First-principles data

Task: estimate the HSE06 hybrid DFT result for the P-for-Si substitution at an undercoordinated Si site (three Si–N back bonds, one dangling bond) near the interface in SiO2-capped Si3N4 (2.0 Å into the amorphous Si3N4 from interface 1) (remark: one site in one model; the glass itself may hold the carrier; this method missed its lab check).
Answer: transition level above valence band of amorphous Si3N4 (+1/0) 0.19 eV